Within harmonic transition-state theory on optB88-vdW//rev-vdW-DF2, the reaction Ir(C2H4)2(acac)* → Ir(C2H4)(acac)* + C2H4* on Ir(211) precovered with 7.7 NH per nm² (1.82 nm² cell, acac: acetylacetonate) (remark: the same calculation in rev-vdW-DF2 missed its lab check on clean surfaces' barriers; the barrier may be far too high, as the path may not begin at the reactant's lowest pose; may be too fast, as any rise to the separated fragments isn't counted) is found to have a log10 of the forward rate constant in s⁻¹ at 200 °C of 7.1, a log10 of the forward rate constant in s⁻¹ at 300 °C of 8.3 and a log10 of the forward rate constant in s⁻¹ at 400 °C of 9.1.

the reaction Rh(cod)(Cp)* + O* → Rh(cod)* + cyclo[CH(O)CHCHCHCH]* on Rh(211) (cod: 1,5-cyclooctadiene) was studied in harmonic transition-state theory on r2SCAN+rVV10//rev-vdW-DF2 (remark: the same calculation in rev-vdW-DF2 missed its lab check on barriers; an adsorbate's ring lies on the surface, and has nearly left its metal; only an estimate, as no saddle converged; the slab's lower magnetic state isn't used), where its log10 of the site-normalized forward rate constant in s⁻¹ at unit coverages, 200 °C equals -0.7, its log10 of the site-normalized forward rate constant in s⁻¹ at unit coverages, 300 °C equals 1.6 and its log10 of the site-normalized forward rate constant in s⁻¹ at unit coverages, 400 °C equals 3.2.

Within harmonic transition-state theory on RPBE//rev-vdW-DF2, the elementary step Si2H6_ad → 2 SiH3_ad on Mo(110) with a F precoverage of 7.1 × 10¹⁴ atoms/cm² (periodic surface cell of 1.12 square nanometres) (remark: the layer rearranges into a higher form than its reference, and a lower one may exist; an adsorbate has partly split; an adsorbed state may be short-lived; it may split as it lands; no saddle, and the path may rise further) is found to have a log10 of the forward rate constant in s⁻¹ at 200 °C of 8.1, a log10 of the forward rate constant in s⁻¹ at 300 °C of 9.0 and a log10 of the forward rate constant in s⁻¹ at 400 °C of 9.7.

HCOOH* → COOH* + H* on Ru(10-15) precovered with 5.9 C2H5/nm² (periodic surface cell of 1.35 square nanometres) was studied in harmonic transition-state theory on r2SCAN+rVV10//rev-vdW-DF2 (remark: the same calculation in rev-vdW-DF2 missed its lab check on clean surfaces' barriers; the layer rearranges into a higher form than its reference, and a lower one may exist; the layer has a lower arrangement that the search missed; the search may have missed a lower arrangement of the layer), where its log10 of the forward rate constant in s⁻¹ at 200 °C equals 6.8, its log10 of the forward rate constant in s⁻¹ at 300 °C equals 7.8 and its log10 of the forward rate constant in s⁻¹ at 400 °C equals 8.5.

CHNH2* → NH2* + CH* on Al/Ru-terminated RuAl(110) was studied in harmonic transition-state theory on RPBE//rev-vdW-DF2, where its log10 of the forward rate constant in s⁻¹ at 200 °C equals 9.4, its log10 of the forward rate constant in s⁻¹ at 300 °C equals 10.1, its log10 of the forward rate constant in s⁻¹ at 400 °C equals 10.7 and its base-10 logarithm of the per-site reverse rate constant in s⁻¹ at 300 °C and unit coverages equals 3.6.